At the HSE06 level, S_O–Ba_Hf in m-hafnium oxide (charge +1, spin 1/2, on the O site with 3 Hf at a mean 2.08 Å, about C1 symmetry, nucleus: Hf with 6 O at 2.02 to 2.22 Å and 1 S at 2.48 Å, 2.48 Å from the atom with the most spin) (remark: this charge is never the stable one; the isotropic part lacks core polarization) shows a smallest-magnitude principal value of the ¹⁷⁷Hf hyperfine tensor of -11.3 MHz, a ¹⁷⁷Hf principal hyperfine coupling constant (middle by magnitude) of -12.8 MHz and a hafnium-177 hyperfine interaction tensor eigenvalue farthest from zero of -14.9 MHz.